Calculated properties

[DFT (PBEsol)] tetragonal Ti8CuRuRh2 (#139): bulk elastic modulus = 168 GPa
[DFT (r2SCAN)] monoclinic In2Al2N3Sb (#6): shortest N nearest-neighbour distance = 1.849 Å, longest N–X distance (X = first-shell neighbor) = 2.003 Å
[DFT (LDA)] trigonal Au2CrO2 (#164), +1% biaxial strain in the (0001) plane (remark: doubtful: the k-mesh, or the interpolation on it, may be too coarse): net spin moment = 0.54 μB per atom
[BLYP] tetragonal BaCo2Ge2 (#139) (remark: without LO-TO splitting): highest phonon wavenumber at q = 0 (without LO–TO splitting) = 254 cm⁻¹